Simulation summary

With r2SCAN+rVV10, we obtain for C<sub>16</sub>H<sub>17</sub>N<sub>5</sub>O<sub>2</sub> (Cc) an electrons per atom (filled shells, N 2p) of 3.3 and a band centre from the valence band top (filled shells, N 2p) of -4.64 eV.
Calculations on Ba<sub>3</sub>MgGe<sub>2</sub>O<sub>8</sub> (P-3m1) with r2SCAN yield a hole mass (in the ab plane) of 9.1 m_e and a hole mass (along c) of 2.8 m_e.